According to r2SCAN+rVV10+SOC, free-standing monolayer GeSe (puckered) (remark: such values missed their lab check) has a valence band maximum relative to the vacuum level of -4.97 eV.